Simulation summary

Task: estimate the RPBE//r²SCAN+rVV10 result for the reaction SiH2* → SiH* + H* (decomposition of an adsorbed fragment; the group's H moves to a surface Si atom that is two bonds from its site) bridging the two atoms of one dimer (Si and Si) on otherwise clean Si(001)-2×1 (2.36 nm² cell) (remark: not checked against measurements; the path was followed in a higher electronic state).
Answer: reaction energy 0.20 eV

Q: What does r²SCAN+rVV10//rev-vdW-DF2 give for the decomposition of surface-bound Rh(CH2CHCH2)(CO)2 to surface-bound Rh(CH2CHCH)(CO)2 and hydrogen adatom on Rh(211) (remark: this method puts whole depositions too far uphill; the slab's lower magnetic state isn't used)?
A: The reaction energy (each species adsorbed separately) is -0.14 eV.

Q: What does optB88-vdW//rev-vdW-DF2 give for the reaction MoH(cyclo[CCHCHCHCH])(CO)3* → MoH(CO)3* + cyclo[CCHCHCHCH]* on Mo(110) (remark: this method puts whole depositions too far uphill)?
A: The reaction energy (each species adsorbed separately) is -0.42 eV.

Task: estimate the rev-vdW-DF2 result for CHCO* → CH* + CO* on Ru(10-11) (remark: not checked against measurements).
Answer: reaction energy (each species adsorbed separately) -1.21 eV

Task: estimate the rev-vdW-DF2//r²SCAN+rVV10 result for the reaction MoCl5 → MoCl4* + Cl* on bare tungsten(110) (simulation cell cross-section 1.13 nm²) (remark: not checked against measurements).
Answer: reaction energy (from the separated reactants to the adsorbed products) -6.29 eV

Q: What does optB88-vdW//rev-vdW-DF2 give for the decomposition of surface-bound BHCl2 to surface-bound BHCl and chlorine adatom on Ir(111) (remark: not checked against measurements)?
A: The reaction energy (each species adsorbed separately) is -0.33 eV.

Q: What does r²SCAN+rVV10//rev-vdW-DF2 give for the reaction Sc(Me-amd)Cp2* + H* → Sc(Me-amd)(Cp)* + CpH* on Al/Sc-terminated Al3Sc(111) (Me-amd: N,N'-dimethylacetamidinate) (remark: this method puts whole depositions too far uphill)?
A: The reaction energy (each species adsorbed separately) is -0.25 eV.

Task: estimate the RPBE//rev-vdW-DF2 result for SiH3OC(CH3)(CHC(CH3)(O))* → SiH2OC(CH3)(CHC(CH3)(O))* + H* on Si-terminated CoSi2(111) (remark: not checked against measurements; a lower, chelated state may have been missed).
Answer: reaction energy (each species adsorbed separately) -0.95 eV

Q: What does r²SCAN+rVV10//rev-vdW-DF2 give for the reaction CH3CH(CH3)CH3* → CH3CH(CH2)CH3* + H* on Al/Ir-terminated IrAl(110) (remark: not checked against measurements)?
A: The reaction energy (each species adsorbed separately) is -0.01 eV.

Task: estimate the RPBE//rev-vdW-DF2 result for the reaction Si3H8* + Cl* → SiH3SiH2SiH2* + HCl* on Ni/Si-terminated NiSi(010) (axes b < a < c) (remark: not checked against measurements; an adsorbate has partly split).
Answer: reaction energy (each species adsorbed separately) 0.94 eV

Task: estimate the r²SCAN on r²SCAN+rVV10 geometries result for the reaction Si-Si + NH3 → Si-NH2 + H-Si of one molecule with one Si-Si bond in non-crystalline SiOₓ of composition x = 1.5 (Si44O66 cell) (breaking one 2.42 Å bond picked to give a low-energy transition state, where the target Si bonds to 2 O and 2 Si and the outgoing Si to 2 O and 2 Si, making angles of 101°, 105° and 125° with the bond being broken) (remark: the same calculation in r2SCAN+rVV10 missed its lab check on reaction energies; the glass is a bond-switching model).
Answer: reaction energy (from the free gas and the empty glass, negative if favourable) -0.12 eV

Q: What does optB88-vdW//r²SCAN+rVV10 give for the reaction MoCl5 → MoCl4* + Cl* on bare tantalum(110) (simulation cell cross-section 1.23 nm²) (remark: not checked against measurements; the path is probably at a poor site)?
A: The reaction energy (from the separated reactants to the adsorbed products) is -7.52 eV.

Task: estimate the optB88-vdW//rev-vdW-DF2 result for the elementary step CH3CH(CH)NCH* → CH3CHCH* + HCN* on CoAl(110) with mixed Al/Co termination (remark: not checked against measurements).
Answer: reaction energy (each species adsorbed separately) -0.76 eV

Q: What does HSE06-D3(BJ)//r²SCAN+rVV10 give for the reaction AsH2* + H* → AsH* + H2(g) (elimination from an adsorbed fragment; the group's H leaves with the other site's H) at a threefold atom at the trench's edge and the dimer atom that it bears (Ga-AsH2 and As-H) on β2(2×4) reconstruction of otherwise bare GaAs(001) (periodic surface cell, 2.55 nm²) (remark: not checked against measurements; the path's product lies well above the lowest)?
A: The reaction energy (to the separated products) is 1.86 eV, the reaction energy (to the adsorbed products, before desorption) is 1.81 eV and the desorption energy of the gaseous product is 0.05 eV.

Task: estimate the optB88-vdW//r²SCAN+rVV10 result for the reaction aniline → C6H6N* + H* (by C-H scission) on clean NiAl(110) surface (simulation cell cross-section 0.92 nm²) (remark: not checked against measurements).
Answer: reaction energy (from the separated reactants to the adsorbed products) -0.44 eV

Task: estimate the rev-vdW-DF2//r²SCAN+rVV10 result for the reaction [C4H9S]* + RuCp2 → C5H5* + [C4H9S]Ru(C5H5) (RuCp2 = bis(cyclopentadienyl)ruthenium) at a full inhibitor layer of butanethiol (bound by BuSH → C4H9S* + ½ H2; 6.1 per nm²), less one molecule per cell, on bare copper(111) (simulation cell cross-section 1.48 nm²) (remark: not checked against measurements).
Answer: reaction energy (from the separated reactants to the separated products) 2.81 eV

Q: What does r²SCAN+rVV10 give for the reaction Ge-S + H2O → Ge-OH + H-S of one molecule with one Ge-S bond in amorphous GeS2 (at one 2.23 Å bond picked as typical, with the attacked Ge bonded to 4 S, and the leaving S to 2 Ge at an angle of 109° to the bond) (remark: this method missed its lab check on reaction energies; a learned potential made the glass)?
A: The reaction energy (from the free gas and the empty glass, negative if favourable) is 0.40 eV.

Task: estimate the rev-vdW-DF2 result for the reaction Ni(Me-amd)* + O* → Ni* + CH3NC(CH3)(O)NCH3* on Ni(111) (Me-amd: N,N'-dimethylacetamidinate) (remark: this method puts whole depositions too far uphill).
Answer: reaction energy (each species adsorbed separately) 1.47 eV

Task: estimate the r²SCAN+rVV10//rev-vdW-DF2 result for the reaction AlCl2F* → AlClF* + Cl* on Al-terminated Al3Ta(110) (remark: this method puts whole depositions too far uphill).
Answer: reaction energy (each species adsorbed separately) 0.66 eV

Q: What does rev-vdW-DF2 give for the elementary step CH3NH* → CH2NH* + H* over the silicon-terminated (021) facet of C49-phase TiSi2 (axis convention a < c < b) (remark: not checked against measurements; the surface itself rearranges)?
A: The reaction energy (each species adsorbed separately) is 0.58 eV.

Q: What does r²SCAN+rVV10//rev-vdW-DF2 give for the reaction SiHCl* → SiH* + Cl* on Si-terminated HfSi(210) (axes b < c < a) (remark: not checked against measurements)?
A: The reaction energy (each species adsorbed separately) is -0.12 eV.

Task: estimate the RPBE//rev-vdW-DF2 result for the reaction Rh(CH2CHCH2)2* → Rh(CH2CHCH2)(CH2CCH2)* + H* on Si-terminated MnP-type RhSi(011) (axes b < a < c) (remark: this method puts whole depositions too far uphill).
Answer: reaction energy (each species adsorbed separately) -0.03 eV

Task: estimate the HSE06-D3(BJ)//r²SCAN+rVV10 result for the reaction MoF6 → MoF5* + F* (opening one of the surface's Si-O bonds) on methylated amorphous SiO2 with 2.8 × 10¹⁴ Si-CH3/cm² and 1.4 × 10¹⁴ OH/cm² (SiOCH model) (simulation cell cross-section 1.45 nm²) (remark: not checked against measurements; one patch of a glass that a learned potential made; the slab may have a lower form).
Answer: reaction energy (from the separated reactants to the adsorbed products) -0.79 eV

Task: estimate the rev-vdW-DF2//r²SCAN+rVV10 result for the reaction pyridine → C5H5N(H)* (in which the surface's O-H bond parts, with what it took from the surface in brackets) on amorphous Ta2O5 film surface with an areal OH density of 4.7/nm² (simulation cell cross-section 1.27 nm²) (remark: not checked against measurements; one patch of a glass that a learned potential made; the product isn't quite the equation's; the slab has a lower form).
Answer: reaction energy (from the separated reactants to the adsorbed products) -1.16 eV

Q: What does ωB97M-V//r²SCAN+rVV10 give for the reaction O-H* + Ru(dmpd)2 → O-Ru(dmpd)* + Hdmpd (Ru(dmpd)2 = bis(2,4-dimethylpentadienyl)ruthenium) on amorphous HfO2 film surface with an areal OH density of 6.7/nm² (simulation cell cross-section 1.19 nm²) (remark: not checked against measurements; one patch of a glass that a learned potential made)?
A: The reaction energy (from the separated reactants to the adsorbed products) is -0.35 eV, the reaction energy (from the separated reactants to the separated products) is 0.18 eV and the desorption energy of the gaseous product is 0.53 eV.

Q: What does rev-vdW-DF2 give for the reaction CH3C(CH2)C(CH3)CH3* → dmbd* + H* on Al-terminated RuAl(100) (dmbd: 2,3-dimethylbutadiene) (remark: not checked against measurements)?
A: The reaction energy (each species adsorbed separately) is -0.07 eV.

Task: estimate the optB88-vdW//rev-vdW-DF2 result for the reaction Mo((CH3)3CNH)N* → Mo((CH3)3CN)N* + H* on Mo/N-terminated β-Mo2N(001) (remark: this method puts whole depositions too far uphill; the program warned about an electronic state).
Answer: reaction energy (each species adsorbed separately) -0.13 eV

Q: What does r²SCAN+rVV10//rev-vdW-DF2 give for CH3O(ads) → HCHO(ads) + H(ads) on TiN(100) with mixed N/Ti termination (remark: not checked against measurements)?
A: The reaction energy (each species adsorbed separately) is 1.16 eV.

Task: estimate the r²SCAN on r²SCAN+rVV10 geometries result for the reaction Si-O + H2O → Si-OH + H-O of one molecule with one Si-O bond in La2Si2O7 in the amorphous state (for one 1.61 Å Si–O bond chosen for a low-energy transition state, attacked Si bonded to 4 O, leaving O bonded to 1 Si and 2 La at 115° and 144° to that bond) (remark: the same calculation in r2SCAN+rVV10 missed its lab check on reaction energies; a learned potential made the glass; other bonds change too; the search is unsure in glasses with a metal; the attacked bond doesn't fully break).
Answer: reaction energy (from the free gas and the empty glass, negative if favourable) 0.13 eV

Q: What does RPBE//rev-vdW-DF2 give for the reaction cyclo[CH2CH2CH2CH2CH2]* → cyclo[CH2CH2CH2CH2CH]* + H* on Si-terminated Mo3Si(110) (remark: not checked against measurements)?
A: The reaction energy (each species adsorbed separately) is 0.53 eV.

Task: estimate the r²SCAN+rVV10 result for the reaction [C5H14NSi]* + HfCl4 → Cl* + [C5H14NSi]HfCl3* at a full inhibitor layer of (dimethylamino)trimethylsilane (bound by SiMe3(NMe2) → SiC5H14N* + ½ H2; 1.8 per nm²) on bare platinum(111) (simulation cell cross-section 1.67 nm²) (remark: not checked against measurements).
Answer: reaction energy (from the separated reactants to the adsorbed products) -1.13 eV

Q: What does optB88-vdW//rev-vdW-DF2 give for the elementary step Al(CH2CHCH2)(C2H5)* → Al(C2H5)* + CH2CHCH2* on RhAl(110) with mixed Al/Rh termination (remark: this method puts whole depositions too far uphill; a bond is so stretched that an adsorbate may be little more than its pieces)?
A: The reaction energy (each species adsorbed separately) is -0.36 eV.